Calculated properties

| formula | space group | case | functional | remark | result |
|---|---|---|---|---|---|
| Cd3B2O6 | P-1 | point defect V_{O}⁰ (site 3 of 6), supercell of 44 atoms | r2SCAN meta-GGA | - | theoretical maximum bandgap in the neighbourhood of the Fermi energy 1.770 eV; theoretical E_LUMO − E_HOMO 1.770 eV |
| AuAsO3 | C2/m | point defect Se_{O} (2-fold site), 1/24 substitution | HSE06 hybrid DFT | - | theoretical maximum bandgap in the neighbourhood of the Fermi energy 0.427 eV; theoretical E_LUMO − E_HOMO 0.427 eV |
| WMo3Se3Te5 | P1 | Sb substituting for Te (site 2 of 5), 1 in 10 | rVV10 | doubtful: it relaxed to a cell whose proportions differ from the given one's by over 8% | theoretical maximum bandgap in the neighbourhood of the Fermi energy 0.469 eV; theoretical E_LUMO − E_HOMO 0.000 eV |
| BaSi4O9 | P-6c2 | Au substituting for Si (6-fold site), 1 in 8 | PBE0 | doubtful | theoretical maximum bandgap in the neighbourhood of the Fermi energy 3.025 eV |
| Be2CsI5 | C2 | - | RS-DDH | - | theoretical maximum bandgap in the neighbourhood of the Fermi energy 6.118 eV; theoretical E_LUMO − E_HOMO 6.118 eV |
| CdZn2O3 | Cc | - | r²SCAN+rVV10 | - | theoretical maximum bandgap in the neighbourhood of the Fermi energy 0.516 eV; theoretical E_LUMO − E_HOMO 0.516 eV |
| Be2SSe | P-4m2 | point defect As_{S}, doped with 6.25% arsenic | HSE06 hybrid DFT | - | theoretical maximum bandgap in the neighbourhood of the Fermi energy 2.052 eV; theoretical E_LUMO − E_HOMO 0.907 eV; net spin magnetic moment per cell 1 μB; maximum site-projected spin moment 0.282 μB |
| Al4GaP3As2 | Cm | neutral As-on-P antisite (site 1 of 3), 30-atom cell | DFT-LDA | - | theoretical maximum bandgap in the neighbourhood of the Fermi energy 1.256 eV; theoretical E_LUMO − E_HOMO 1.256 eV |
| Si2Te | - | neutral Si-on-Te antisite in a sheet, 24-atom cell | N12-SX | - | theoretical maximum bandgap in the neighbourhood of the Fermi energy 0.451 eV; theoretical E_LUMO − E_HOMO 0.451 eV |
| Ga7P6Sb | R3m | - | CAM-B3LYP | - | theoretical maximum bandgap in the neighbourhood of the Fermi energy 3.119 eV; theoretical E_LUMO − E_HOMO 3.119 eV |
| Ga5In3P8 | Pmm2 | point defect V_{P}⁰ (site 4 of 6), supercell of 32 atoms | HSE06 hybrid DFT | - | theoretical maximum bandgap in the neighbourhood of the Fermi energy 0.458 eV; theoretical E_LUMO − E_HOMO 0.000 eV |
| TlNa2SbI6 | R3 | point defect V_{Na}⁰ (site 1 of 2), supercell of 30 atoms | HSE06 hybrid DFT | - | theoretical maximum bandgap in the neighbourhood of the Fermi energy 1.926 eV; theoretical E_LUMO − E_HOMO 0.000 eV |